Simulation summary

Zr in P63/mmc, dissolved Au; RPBE on r²SCAN geometries (remark: the same calculation in r2SCAN missed its lab check on differences between solutes); equilibrium activation enthalpy of vacancy-assisted diffusion, with its most stable site as the zero of energy: 2.70 eV
hexagonal Re in P6<sub>3</sub>/mmc, hexagonal, Rh in solid solution; PBEsol on r²SCAN geometries (remark: the same calculation in r2SCAN missed its lab check on differences between solutes); equilibrium activation enthalpy of vacancy-assisted diffusion, with its most stable site as the zero of energy: 5.60 eV
cubic Mo in Im-3m, cubic, Ca in solid solution; RPBE on r²SCAN geometries (remark: the same calculation in r2SCAN missed its lab check on differences between solutes); equilibrium activation enthalpy of vacancy-assisted diffusion, with its most stable site as the zero of energy: 3.70 eV
cubic Rh in Fm-3m, cubic, Sc in solid solution; r2SCAN meta-GGA (remark: this method missed its lab check on differences between solutes); equilibrium activation enthalpy of vacancy-assisted diffusion, with its most stable site as the zero of energy: 3.52 eV
cubic W in Pm-3n, cubic, Rh in solid solution; PBEsol on r²SCAN geometries (remark: the same calculation in r2SCAN missed its lab check on differences between solutes); equilibrium activation enthalpy of vacancy-assisted diffusion, with its most stable site as the zero of energy: 6.72 eV